Computed values

We ran PBEsol on tetragonal BaGe₂Mn₂ [I4/mmm, #139] and found that its formation energy per atom is -0.26 eV per atom.

When a Gd-on-Ca substitution in cubic calcium fluoride [Fm3̄m, #225] (1 out of 8) is calculated with PBEsol, the unit-cell edge length a is 5.470 Å, the average of the 8 shortest interatomic distances from the doping site is 2.379 Å and the atomic volume change ΔΩ/Ω0 is 2.782 %.

When the (101) surface of Co5Si [P4/mmm] (7.4 Å film) is calculated with HSE06 (remark: doubtful), the work function Φ is 4.27 eV.

When orthorhombic InTa₇ [Cmmm, #65] is calculated with PET-MAD-S 1.6 (machine-learned potential), the G_VRH is 54.59 GPa, the Young's modulus (Voigt–Reuss–Hill average) is 146.4 GPa and the ν (Hill average) is 0.341.